{"compound": "alpha-alumina", "system": "Va_O-C_Al, charge +3, atom: C with 3 O at 1.29 to 1.30 Å, part of the defect", "method": "r2SCAN ΔSCF", "remark": "such values missed their lab check; less sure, as charge may have moved towards the hole", "core-level C 1s binding-energy shift (relative to C on Al's site at charge +1) [eV]": 0.67, "final-state (screening) part of the C 1s shift (relative to C on Al's site at charge +1) [eV]": 0.17}
{"compound": "amorphous In-Ga-Zn-O (In:Ga:Zn = 2:1:1)", "system": "Ga atom (bonded to 5 O; 3.90 Å from the defect) at an O vacancy holding one H (charge +1; as H on metal; the missing O was bonded to 1 In, 1 Ga and 2 Zn; nearest metals In at 1.9 Å, Zn at 2.0 Å, Zn at 2.1 Å, Ga at 2.2 Å and Ga at 3.6 Å)", "method": "DFT (r2SCAN)", "remark": "such values missed their lab check; a learned potential made the glass", "quadrupole coupling C_Q of ⁷¹Ga [MHz]": 16.0, "field-gradient asymmetry η": 0.67}